r2SCAN on r2SCAN+rVV10 geometries gives a free film of body-centred tetragonal (P42/mnm) ZnO (water chemical potential of -1.5 eV referenced to the isolated H2O molecule at 0 K, from bulk and surface energies alone) (remark: the same calculation in r2SCAN+rVV10 missed its lab check; rough under about 2 nm) a thickness below which it is more stable than the wurtzite (P63mc) phase (at that phase's density) of 1.6 nm.